Computed values

With r²SCAN+rVV10, we obtain for the reaction NH2* + aniline → NHPh* + NH3 (surface group's replacement) on NH2/H-terminated AlN(10-10) (one NH2 per surface Al, one H per surface N) (0.93 nm² cell) a net Hirshfeld charge on the reacting H centre at the saddle point of 0.11 e, a vacuum-aligned highest occupied eigenvalue of the slab in the final state without any gas-phase product of -4.99 eV, a vacuum-referenced LUMO level of the slab after the step and desorption of any gaseous product of -1.46 eV and a change in outward dipole moment per cell from the pre-reaction to the post-reaction surface (any gaseous product removed) of -0.19 e Å.
Calculations on the reaction O-Zr(C5H5)(NMe2)2* + NH2 → O-Zr(C5H5)(NMe2)(NMeCH2)* + NH3 (hydrogen abstraction by a radical; following O-H* + ZrCp(NMe2)3 → O-Zr(C5H5)(NMe2)2* + HNMe2; the grafted Zr is bonded to one O of the surface) on α-cristobalite SiO2(101) slab with 4.9 single Si–OH groups per square nanometer of surface (1.63 nm² cell) with r²SCAN+rVV10 yield a net Hirshfeld charge on the reacting H centre at the saddle point of 0.02 e, a net Hirshfeld charge on the reacting N centre at the saddle point of -0.24 e, a vacuum-aligned highest occupied eigenvalue of the slab in the final state without any gas-phase product of -3.71 eV, a vacuum-referenced LUMO level of the slab after the step and desorption of any gaseous product of -2.26 eV and a change in outward dipole moment per cell from the pre-reaction to the post-reaction surface (any gaseous product removed) of -0.04 e Å.